Computed values

Compound & Symmetry & Case & Functional & Remark & Highest zone-center phonon frequency [cm-1] \\
\hline
Co2PdSn4 & R-3m & +0.75% biaxial strain in the (0001) plane & MACE-MPA-0 (machine-learned potential) & without LO-TO splitting & 195 \\
Hf3NbN4 & Pmmm & - & PBEsol & without LO-TO splitting & 564 \\
LiNbO3-type zinc metatitanate & R3c & - & PBEsol & without LO-TO splitting & 767 \\
ordered Sc$_{0.5}$Al$_{0.5}$N & R3m & under 3 GPa pressure & r²SCAN & without LO-TO splitting & 722 \\
AlGaAsSb & R3m & - & PET-OMat-S (machine-learned potential) & without LO-TO splitting & 345 \\
Mn5As & Cmmm & - & PBEsol & doubtful; without LO-TO splitting & 306 \\
Be$_2$CdS$_2$Se & Imm2 & +1.6% [100] uniaxial strain & r²SCAN & without LO-TO splitting & 557 \\
AgCd$_2$GaSe$_4$ (silver cadmium gallium selenide) & I$\bar{4}$ & - & PBEsol & without LO-TO splitting & 237 \\
Al$_7$P$_2$As$_3$Sb$_2$ & R3m & +3% biaxial strain in (10$\bar{1}$0), no Poisson relaxation & PET-MAD-S 1.6 (machine-learned potential) & without LO-TO splitting & 405 \\
Nb$_3$CrC$_4$ (niobium chromium carbide) & Pm$\bar{3}$m & +2% (001) biaxial strain & PBEsol & without LO-TO splitting & 641 \\
TaNbCo$_3$Cu intermetallic & R3m & - & PBEsol & without LO-TO splitting & 393 \\
Mg6Pd2Zn & P-3m1 & - & PBEsol & without LO-TO splitting & 309 \\
InAlSe$_3$ (indium aluminum selenide) & C2/m & under 1.5 GPa pressure & SevenNet-l3i5+D3(BJ) (machine-learned potential) & without LO-TO splitting & 395 \\
AgNi$_7$ intermetallic & P4/mmm & - & r²SCAN & without LO-TO splitting & 292 \\
ZrTiAg intermetallic & I4mm & - & EAM (force field) & without LO-TO splitting & 222 \\
Zr$_2$TiNi intermetallic & P4/mmm & - & SOGGA & without LO-TO splitting & 254 \\
GeAsSe & Pnna & - & PET-OMat-S+D3(BJ) (machine-learned potential) & without LO-TO splitting & 314 \\
D022 NbAl3 & I4/mmm & - & PBEsol & without LO-TO splitting & 359 \\
Mg6SO3Se2 & P1 & at 6 GPa & PBEsol & without LO-TO splitting & 623 \\
chalcopyrite ZnGeSb2 & I-42d & -1.5% biaxial strain in the (001) plane & LDA & without LO-TO splitting & 233 \\
CaSrCs$_2$I$_2$Br$_4$ & I4/mmm & in the unit cell of Cs$_2$SrMnI$_2$Br$_4$ & HSE06 & without LO-TO splitting & 238 \\
Ba$_2$MgS$_3$ (barium magnesium sulfide) & Immm & - & PBEsol & without LO-TO splitting & 255 \\
Sr$_2$CaAg intermetallic & P4mm & - & SevenNet-0 (machine-learned potential) & without LO-TO splitting & 142 \\
AlNbO$_4$ (aluminium niobate) & Pnc2 & - & revPBE0 & without LO-TO splitting & 891 \\
Ag$_2$NaKC$_4$N$_4$ & P2/m & under 4 GPa pressure & PBEsol & without LO-TO splitting & 2177 \\
Co$_4$ZrTaSi$_4$ (cobalt zirconium tantalum silicide) & Cmmm & +1.6% biaxial strain in (001), no Poisson relaxation & PBEsol & without LO-TO splitting & 517 \\
ThNa2Br6 & No. 162 & - & BEEF-vdW & without LO-TO splitting & 226 \\
LiNi$_2$P$_2$ (lithium nickel phosphide) & I4/mmm & +3% (001) biaxial strain & r²SCAN & without LO-TO splitting & 465 \\
BaAsPN4 & Cc & - & PBEsol & without LO-TO splitting & 991 \\
W5Ag & Cmmm & +2% biaxial strain in the (001) plane & PBEsol & without LO-TO splitting & 202 \\
C11b AlCr$_2$ & I4/mmm & -2% [100] uniaxial strain & LDA & without LO-TO splitting & 410 \\
ZnLa$_3$O (zinc lanthanum oxide) & Pm$\bar{3}$m & in the unit cell of MgLa$_3$O & PBEsol & without LO-TO splitting & 345 \\